Calculated properties

Calculations on crystalline InAs (F-43m) containing 6.25 Te_As impurities per hundred As sites (1.1×10²¹ cm⁻³) (periodic array of neutral dopants, at the undoped r2SCAN+rVV10 lattice, no spin-orbit coupling) with HSE06 on r²SCAN geometries (remark: not checked against measurements; the sampled k-points may miss some valleys) yield an EF − EC (undoped host with the same number of electrons in jellium) of 1.519 eV.
With DD-r²SCAN, we obtain for an interstitial Mo atom (Mo_i) in m-hafnium dioxide (net spin 1 μB at charge +3 and 2 μB at charge +2, in a metastable form at charge +2) a mass-weighted lattice relaxation ΔQ between the +3 and +2 charge states of 4.97 amu^½ Å and a max. atomic displacement, +3/+2 of 0.33 angstrom.
Calculations on an OH surface species on tetragonal MoSi2(110) with Mo and Si in the outermost layer with RPBE//rev-vdW-DF2 (remark: the same calculation in rev-vdW-DF2 missed its lab check) yield a ΔE_form (ref. H2O(g) and H2(g)) of -0.41 eV.
With ωB97M-V//ωB97X-D3(BJ), we obtain for gaseous AlCpCl (name: chloro(cyclopentadienyl)aluminium) an energy of the optimised cation relative to the vertically ionised molecule of -1.28 eV and an energy change of the anion on optimisation from the neutral geometry to a rearranged minimum of -0.94 eV.
With LDA, we obtain for Gd/Nb co-substituted Pca2₁ ZrO2 (Gd on 6.25% of cation sites, Nb on 6.25% of cation sites) (stress-free, one quasi-random Zr28Gd2Nb2O64 cell, uniform polarization reversal with the polar and spacer layers swapping roles) (remark: the same calculation in r2SCAN+rVV10 missed its lab check; real films switch at far lower fields) an Ec,int from the path's maximum slope, forward direction of 8.4 MV/cm and an intrinsic coercive field from max. dE/dP along the path, backward switching of 9.6 MV/cm.
With r²SCAN+rVV10, we obtain for the reaction N-H* + GeH4 → N-GeH3* + H2 on amorphous Si3N4 with 4.3 NH2 and 4.3 NH per nm² (1.16 nm² cell) (remark: this method missed its lab check on barriers; its edge-sharing tetrahedra may be unusually reactive; one patch of a glass that a learned potential made; the slab has a lower form) an activation energy from the adsorbed state of 1.97 eV and an apparent activation energy relative to the separated reactants of 1.64 eV.
Calculations on a pair of neutral Mg and Tl atoms in vacuum (lowest electronic state found) with scalar-relativistic r²SCAN yield a HOMO energy at 0.25 Å of -3.27 eV, a HOMO energy at 0.3 Å of -4.22 eV, a HOMO energy at 0.35 Å of -5.73 eV, a HOMO energy at 0.4 Å of -5.98 eV, a HOMO energy at 0.45 Å of -6.63 eV and a HOMO energy at 0.5 Å of -7.03 eV.
With r²SCAN+rVV10, we obtain for the band of the Si-Cl stretch of Cl bonded to Si (mixed with the skeletal bend at Si bonded to two C, Cl and O; one mode per cell) at the reacting site after the step O-H* + SiMe3Cl → O-SiMe2Cl* + CH4 on alpha-cristobalite SiO2 (101) surface carrying 4.9 × 10¹⁴ single silanols/cm² (1.6 nm² cell) (remark: not checked against measurements; the product may have lower forms) an infrared intensity per cell for polarization perpendicular to the surface of 7.6 km/mol.
With r²SCAN+rVV10//rev-vdW-DF2, we obtain for SiI3OCH3(ads) → SiI2OCH3(ads) + I(ads) on Si-terminated TaSi2(10-12) (remark: the same calculation in rev-vdW-DF2 missed its lab check) an energy barrier for the surface reaction from the adsorbed initial state of 0.31 eV and an ETS relative to the gas-phase reactant of -0.39 eV.
With transition-state theory on r²SCAN+rVV10, we obtain for the reaction Mo(MeCp)(CO)2(NO) → Mo(MeCp)(CO)2* + NO* (Mo(MeCp)(CO)2(NO) = dicarbonyl(methylcyclopentadienyl)(nitrosyl)molybdenum) on clean molybdenum (110) surface (1.12 nm² cell, gas at 10 Pa) (remark: this method missed its lab check on sticking probabilities; the adsorbed molecule has a nearly broken bond; with estimated vibrations) a log10 of the attempt frequency for reaction from the adsorbed state in s⁻¹ at 250 °C of 13.2 and a log10 of the rate constant from the adsorbed state in s⁻¹ at 250 °C of -4.0.
With ωB97M-V/C-PCM//B3LYP-D4, we obtain for Si–N bond cleavage by HF2⁻ at Si(OH)2-NH in the Si(OH)2NH(SiH2NH) ring (silicon nitride cluster model) in aqueous solution (3 further explicit waters, etchant at 1 mol/L, associative path) (remark: this method missed its lab check) a G_rel of the reactant complex (RC) at 25 °C, with the infinitely separated reactants set to zero of 32.8 kJ/mol, a free energy of the Si–F bond-forming transition state TS1 relative to the isolated reactants at 25 °C of 50.3 kJ/mol, a ΔGIM relative to the sum of the isolated reactants (adduct intermediate, T = 25 °C) of -60.6 kJ/mol, a ΔG‡(TS2) with respect to the separated reactants for Si–N bond scission at 25 °C of -50.0 kJ/mol and a Gibbs energy ΔG of the post-reactive complex relative to the reactants at infinite separation (25 °C) of -102.0 kJ/mol.
With r²SCAN+rVV10, we obtain for 3R-stacked bilayer WS2 (AbA BcB) (sites lettered from the bottom, anions in capitals, in an applied vertical field D/ε0, positive upward, atoms held fixed) (remark: not checked against measurements) a perpendicular electronic 2D polarizability α2D/ε_0 (slope of potential step vs. external field) of 10.18 angstrom.
With r²SCAN-D4/SMD//B3LYP-D4 with no outer waters, we obtain for the aqueous equilibrium [Ru(H2PO4)(H2O)5]²⁺ + H2PO4⁻ ⇌ [Ru(H2PO4)2(H2O)4]⁺ + H2O (ligand, in any protonation state: phosphate) (remark: the same calculation in ωB97M-V/SMD missed its lab check; the method's mean absolute error on like measurements is 8.8 log units) a log10 of the complex formation constant at 25 °C of 12.4.
With r2SCAN, we obtain for Si on O's site in HfZrO4 (Cmmm) (on the 4g site with 1 Hf + 2 Zr neighbours at a mean 2.10 Å) (remark: this charge state isn't settled) a Bader charge on Si for defect charge state q = -4 of -1.77 e.
Calculations on a Mg-for-Zn substitution (MgZn) in zinc-blende ZnSe (neutral, 1e20 defects/cm³, 300 K, relaxation-time approximation) with HSE06 (partly with r²SCAN force constants) + T-matrix and Boltzmann transport (remark: the same calculation in r2SCAN missed its lab check) yield a frequency below which phonons contribute 50% of κL of 1.4 THz and a MFP below which phonons contribute 50% of the lattice thermal conductivity of 92 nm.
With r2SCAN, we obtain for K_i at the 90° Shockley partial in elemental silicon (Si) (Fd-3m, #227) (Burgers vector 1/6⟨112⟩, line along ⟨110⟩, glide plane (111), core structure: glide set, with the double-period reconstruction, one defect per 15.4 Å of line) (remark: this method missed its lab check) a defect–dislocation interaction energy at defect charge q = +1, with attraction counted as positive of 2.87 eV.
Calculations on RhScSi2 (Pnma, #62) (r2SCAN structure, axes b < a < c) with HSE06 yield a ⟨vF⟩ of 5.78 ×10⁵ m/s.
Calculations on AlH2(Me-amd) adsorbed on the Al/Rh-terminated (110) surface of RhAl (Me-amd: N,N'-dimethylacetamidinate) with r²SCAN+rVV10//rev-vdW-DF2 (remark: the same calculation in rev-vdW-DF2 missed its lab check on binding energies) yield a Gibbs free energy change on adsorption (harmonic) at 200 °C and 10 Pa of -2.56 eV, a Gibbs free energy change on adsorption (harmonic) at 300 °C and 10 Pa of -2.29 eV and a Gibbs free energy change on adsorption (harmonic) at 400 °C and 10 Pa of -2.02 eV.
With DD-RSH-CAM, we obtain for a Gd-for-Si substitution (GdSi) in zircon-type ZrSiO4 a nearest-neighbour distance dNN of Gd (neighbour: O), charge +3 of 2.02 angstrom, a distance of the Gd atom from the lattice site, charge +3 of 1.53 angstrom, a nearest-neighbour distance dNN of Gd (neighbour: O), charge +2 of 2.06 angstrom, a distance of the Gd atom from the lattice site, charge +2 of 1.38 angstrom, a nearest-neighbour distance dNN of Gd (neighbour: O), charge +1 of 2.04 angstrom and a distance of the Gd atom from the lattice site, charge +1 of 0.67 angstrom.
Calculations on the aqueous cleavage of the Sn-O bond of Sn(OH)3-OSn(OH)3 (a cluster model of SnO2) by oxalic acid (3 further explicit waters, etchant at 1 mol/L, a path on which the metal first binds the new group) with B3LYP-D4/C-PCM (remark: this method missed its lab check; rough, as its top isn't a saddle; the metal has fewer neighbors than in many solids, so may react far more easily than its film; the metal may hold too few waters; ωB97M-V's barriers on metals are below measured ones; forms with a further bridge, which can be much lower, were left out) yield a ΔG at 25 °C from the lower to the upper of the two points defining the ωB97M-V barrier of 61.2 kJ/mol.
Calculations on Ruddlesden-Popper Sr3Ti2O7 with 1 La_Sr + 1 Al_Ti in a supercell of 2 formula units (lowest arrangement found, stress-free, space group Pm, the ideal Ruddlesden-Popper cell's axes a ≤ b) with PBEsol (remark: the same calculation in r2SCAN+rVV10 missed its lab check; functionals disagree on whether it's polar; the cell is polar, so this may be a frozen ferroelectric's response) yield a frequency of the soft mode polarized along a of 44 cm⁻¹, a soft-mode frequency along the b axis of 44 cm⁻¹, a frequency of the soft mode polarized along c of 200 cm⁻¹, a soft-mode fraction of the ionic dielectric constant along a of 0.14, a fractional soft-mode contribution to ε_ion along b of 0.14 and a relative contribution of the soft mode to the lattice dielectric constant along c of 0.11.
Calculations on tetragonal (P42/nmc) Hf0.5Zr0.5O2 with Mg on 6.25% of the cation sites and compensating vacancies on 3.12% of the O sites (stress-free, one quasi-random Hf15Zr15Mg2O62 cell) with r²SCAN+rVV10 (remark: not checked against measurements) yield a calculated bandgap energy (counting any defect levels) of 4.67 eV.
With r²SCAN+rVV10, we obtain for the reaction AlMe2(OiPr) → AlMe(OiPr)* + Me* (AlMe2(OiPr) = isopropoxodimethylaluminium) on clean cobalt (0001) surface (0.84 nm² cell) (remark: not checked against measurements) a ΔE, separated reactants → adsorbed products of -2.33 eV.
With r²SCAN ΔSCF on r²SCAN+rVV10 geometries, we obtain for an O atom (in C5H7O2; bonded to C, and to Ga of the surface; one of 2 alike) of reacted acetylacetone (enol) (split into C5H7O2 (on Ga) and H (on O)) on bare (010) face of beta-Ga2O3 (coverage 0.73 per nm²) (remark: not checked against measurements; the surface is metastable, as it has a lower form; other products may be lower) an O 1s BE shift (ref. C-bonded O in Hacac gas) of 1.08 eV, an initial-state part of the O 1s shift (relative to O bonded to C in gaseous Hacac) of 2.32 eV and a final-state (screening) part of the O 1s shift (relative to O bonded to C in gaseous Hacac) of -1.24 eV.